Computed values

At the r2SCAN+rVV10 level, wurtzite Zn₀.₆₇Mg₀.₃₃O with 2.08% of the anions replaced by Se (unstressed, one Zn₃₂Mg₁₆O₄₇Se SQS, uniform polarity inversion across the flat-layer hexagonal state) shows a volume per cation site (at the transition state) of 22.75 Å³, a c/a ratio (at the transition state) of 1.298 and a calculated band gap (at the transition state) of 1.77 eV. At the r2SCAN+rVV10 level, Sn-alloyed polar Pca2₁ HfO₂ with Sn on 6.25% of cation sites (-2% biaxial strain relative to the polar phase's (111) plane, lowest-energy orientation for this phase, one Hf₃₀Sn₂O₆₄ SQS cell) shows a volume per cation site of 32.32 Å³ and a mean in-plane stress (positive if tensile) of -9.0 GPa. According to r2SCAN+rVV10, rock salt GaN with Be on 25% of the cation sites and Zr on 25% of the cation sites (stress-free, one quasi-random Ga24Be12Zr12N48 cell) has a volume per cation site of 20.50 Å³. At the r2SCAN+rVV10 level, (Mg, Ti)-codoped w-AlN with Mg on 8.33% and Ti on 8.33% of cation sites ((0001) epitaxial film, -1% biaxial strain, alloy modeled by one Al₄₀Mg₄Ti₄N₄₈ SQS, polarization reversal of 48 formula units along the lowest path found without constraints) shows a volume per cation site (at the transition state) of 21.40 Å³, a c/a ratio (at the transition state) of 1.635 and a calculated band gap (at the transition state) of 2.23 eV. According to r2SCAN+rVV10, polar orthorhombic (Pca21) Hf₀.₅Zr₀.₅O₂ with Mg on 3.12% of the cation sites and compensating vacancies on 1.56% of the O sites ((001) epitaxial film, +3% biaxial strain, alloy modeled by one Zr₁₆Hf₁₅MgO₆₃ SQS, polarization reversal of 32 formula units along the lowest path found without constraints) has a volume per cation site (at the transition state) of 35.04 Å³ and a calculated band gap (at the transition state) of 4.05 eV. According to r2SCAN+rVV10, antipolar orthorhombic (Pbca) Hf0.5Zr0.5O2 with Y on 12.5% of the cation sites and W on 6.25% of the cation sites (stress-free, one quasi-random Hf13Zr13Y4W2O64 cell) has a volume per cation site of 33.77 Å³. According to r2SCAN+rVV10, polar orthorhombic (Pca21) ZrO2 with Al on 6.25% of the cation sites and Ta on 6.25% of the cation sites ((001) film at -2% biaxial strain, one quasi-random Zr28Al2Ta2O64 cell, uniform polarization reversal with oxygen crossing the cation planes, through Pbcm) has a volume per cation site (at the transition state) of 32.20 Å³ and a calculated band gap (at the transition state) of 3.96 eV. According to r2SCAN+rVV10, layered hexagonal AlN co-doped with 16.7 cat% Ca and 16.7 cat% Zr, held flat (epitaxially strained to the (0001) plane of the wurtzite phase at 0% biaxial strain, single Al₃₂Ca₈Zr₈N₄₈ SQS) has a volume per cation site of 22.12 Å³, a c/a ratio of 1.414 and a mean in-plane stress (positive if tensile) of -21.7 GPa. At the r2SCAN+rVV10 level, GaN in the flat-layer P6_3/mmc-type hexagonal structure (planarity imposed), 8.33% of cation sites occupied by In (epitaxially strained to the (0001) plane of the wurtzite phase at -1% biaxial strain, single Ga₄₄In₄N₄₈ SQS) shows a volume per cation site of 22.98 Å³, a c/a ratio of 1.658 and a mean in-plane stress (positive if tensile) of -22.6 GPa. According to r2SCAN+rVV10, vacancy-compensated antipolar Pbca-Hf₀.₅Zr₀.₅O₂ (3.12 cation% Al, 3.12 cation% Gd, 1.56% of O sites vacant) (unstressed, disorder represented by a single Hf₁₅Zr₁₅AlGdO₆₃ quasirandom cell) has a volume per cation site of 33.34 Å³. According to r2SCAN+rVV10, (Mg, W)-codoped w-GaN with Mg on 25% and W on 8.33% of cation sites (zero stress, single Ga₃₂Mg₁₂W₄N₄₈ SQS, lowest-energy unconstrained switching path found, 48 f.u. reversed) has a volume per cation site (at the transition state) of 24.30 Å³, a c/a ratio (at the transition state) of 1.607 and a calculated band gap (at the transition state) of 0.53 eV. According to r2SCAN+rVV10, rock salt ZnS with Ca on 33.3% of the cation sites (stress-free, one quasi-random Zn32Ca16S48 cell) has a volume per cation site of 38.24 Å³. According to r2SCAN+rVV10, wurtzite AlN with B on 4.17% of the cation sites and Lu on 4.17% of the cation sites (stress-free, one quasi-random Al44B2Lu2N48 cell, lowest unconstrained path found for polarization reversal in 48 formula units) has a volume per cation site (at the transition state) of 21.18 Å³, a c/a ratio (at the transition state) of 1.595 and a calculated band gap (at the transition state) of 4.15 eV. At the r2SCAN+rVV10 level, polar orthorhombic (Pca21) HfO₂ with Lu on 6.25% of the cation sites and compensating vacancies on 1.56% of the O sites ((111) epitaxial film, +2% biaxial strain, alloy modeled by one Hf₃₀Lu₂O₆₃ SQS, polarization reversal of 32 formula units along the lowest path found without constraints) shows a volume per cation site (at the transition state) of 33.98 Å³ and a calculated band gap (at the transition state) of 4.27 eV. At the r2SCAN+rVV10 level, rock salt AlN with Be on 16.7% of the cation sites and Ge on 16.7% of the cation sites (stress-free, one quasi-random Al32Be8Ge8N48 cell) shows a volume per cation site of 16.45 Å³. According to r2SCAN+rVV10, non-centrosymmetric orthorhombic Pca21 HfO₂ with S on 1.56% of the anion positions (stress-free conditions, Hf₃₂O₆₃S computational cell, concerted polarization reversal of the whole cell via the tetragonal state) (remark: the tetragonal structure is no minimum here, so the path may pass by others) has a volume per cation site (at the transition state) of 33.54 Å³ and a calculated band gap (at the transition state) of 4.23 eV. According to r2SCAN+rVV10, layered hexagonal AlN co-doped with 16.7 cat% Be and 16.7 cat% Sn, held flat (unstressed, disorder represented by a single Al₃₂Be₈Sn₈N₄₈ quasirandom cell) has a volume per cation site of 20.55 Å³ and a c/a ratio of 1.355. According to r2SCAN+rVV10, HfO₂ (polar orthorhombic, No. 29) doped with Sc and W on 6.25% and 3.12% of the cation sites respectively (unstressed, a single quasi-random Hf₂₉Sc₂WO₆₄ supercell, uniform P reversal in which polar and spacer layers trade places) (remark: another path to the same state is lower) has a volume per cation site (at the transition state) of 35.02 Å³ and a calculated band gap (at the transition state) of 3.32 eV. At the r2SCAN+rVV10 level, polar orthorhombic (Pca21) Hf₀.₅Zr₀.₅O₂ with Sr on 6.25% of the cation sites and compensating vacancies on 3.12% of the O sites ((111)-oriented film at +2% epitaxial strain, biaxial, one Hf₁₅Zr₁₅Sr₂O₆₂ special quasirandom structure, uniform switching through the Pbcm phase, oxygen ions passing through the cation planes) shows a volume per cation site (at the transition state) of 34.25 Å³ and a calculated band gap (at the transition state) of 3.91 eV. At the r2SCAN+rVV10 level, yttrium- and titanium-doped Pca2_1 HfO₂ with the two dopants on 12.5% and 6.25% of the cation sites respectively and 3.12% of the O sites vacant for charge compensation (unstressed, a single quasi-random Hf₂₆Y₄Ti₂O₆₂ supercell, uniform P reversal in which polar and spacer layers trade places) (remark: the polar phase is strongly distorted) shows a volume per cation site (at the transition state) of 33.67 Å³ and a calculated band gap (at the transition state) of 3.37 eV. According to r2SCAN+rVV10, Hf₀.₅Zr₀.₅O₂ (polar orthorhombic, No. 29) doped with La and P on 3.12% and 3.12% of the cation sites respectively (unstressed, disorder represented by a single Hf₁₅Zr₁₅LaPO₆₄ quasirandom cell) has a volume per cation site of 33.97 Å³ and a mean polar displacement of the anions from their fluorite sites of 0.256 Å. At the r2SCAN+rVV10 level, ZrO₂ (polar orthorhombic, No. 29) doped with Zn and Mo on 3.12% and 3.12% of the cation sites respectively (zero pressure, single Zr₃₀ZnMoO₆₄ SQS realization, uniform (no nucleation or domain walls) switching through the tetragonal phase) shows a volume per cation site (at the transition state) of 34.02 Å³ and a calculated band gap (at the transition state) of 2.49 eV. At the r2SCAN+rVV10 level, lanthanum-doped wurtzite ZnO (4.17% of the cation sites) with 2.08% compensating cation vacancies (unstressed, one Zn₄₅La₂O₄₈ SQS, uniform polarity inversion across the flat-layer hexagonal state) shows a volume per cation site (at the transition state) of 22.85 Å³, a c/a ratio (at the transition state) of 1.307 and a calculated band gap (at the transition state) of 1.47 eV. According to r2SCAN+rVV10, polar orthorhombic (Pca21) HfO₂ with Gd on 6.25% of the cation sites and compensating vacancies on 1.56% of the O sites ((001) epitaxial film, -1% biaxial strain, alloy modeled by one Hf₃₀Gd₂O₆₃ SQS, polarization reversal of 32 formula units along the lowest path found without constraints) (remark: 4f levels left out) has a volume per cation site (at the transition state) of 33.22 Å³ and a calculated band gap (at the transition state) of 4.08 eV.